The band of the torsion of OH bonded to Hf (one mode per cell) at the reacting site before the step Hf-O-H* + AlMe3 → Hf-O-AlMe2* + CH4 (earlier: HfCl4 binds at O-H and loses Cl as HCl, then H2O replaces the grafted group's Cl with OH, releasing HCl (three times)) on α-cristobalite SiO2(101) with 4.9 single silanols per nm² (1.6 nm² cell) was studied in r²SCAN+rVV10 (remark: not checked against measurements; less sure, as it couples to atoms that were held), where its infrared intensity (per cell, field normal to the surface) equals 24 km/mol.